| Crystal | Space group | Theory | net spin moment [μB per atom] |
|---|---|---|---|
| KAgSe | P4/nmm | r2SCAN | 0.00 |
| KAuTe | P63/mmc, no. 194 | r²SCAN+rVV10 | 0.00 |
| Sr2(BH4)I3 | P3m1, no. 156 | r2SCAN | 0.00 |
| KCu4AuS2 | P4/mmm | r2SCAN | 0.00 |
| La2CBr2 | R-3m, no. 166 | rev-vdW-DF2 | 0.00 |
| CdCl2 | R-3m, no. 166 | HSE06+D3 | 0.00 |
| Sr2VO4(OH) | P21/c, no. 14 | r2SCAN | 0.00 |
| TiTa7 | I4/mmm, no. 139 | r2SCAN | 0.00 |
| half-Heusler MgNiSb | F-43m, no. 216 | r2SCAN | 0.00 |
| Ba2HfSe4 | I4/mmm, no. 139 | r²SCAN+rVV10 | 0.00 |
| Li2N | Fm-3m, no. 225 | r2SCAN | 0.33 |
| RbVTeO6 | Ima2, no. 46 | r²SCAN+rVV10 | 0.00 |
| BaPb2Cl6 | P321, no. 150 | vdW-DF-cx | 0.00 |
| TiMoS | P4/nmm, no. 129 | r²SCAN+D4 | 0.00 |
| Ca4NCl5 | C2/m, no. 12 | r2SCAN | 0.00 |
| LiBa2CuAs2 | P-6m2, no. 187 | r²SCAN+rVV10 | 0.00 |
| LiLa4Y | P63/mmc, no. 194 | r2SCAN | 0.00 |
| CdBe(SCN)4 | P21, no. 4 | r2SCAN | 0.00 |
| CaGeF6 | R-3, no. 148 | r2SCAN | 0.00 |
| NiTe | R3m, no. 160 | r²SCAN+rVV10 | 0.00 |
| Rb2(N3)Cl | C2/m | r²SCAN+rVV10 | 0.00 |
| Li2Mg2In3P5 | I-4m2, no. 119 | r²SCAN+rVV10 | 0.00 |
| Na7Sn2I11 | C2/m, no. 12 | r2SCAN | 0.00 |
| Sc3BN | Imm2, no. 44 | r2SCAN | 0.18 |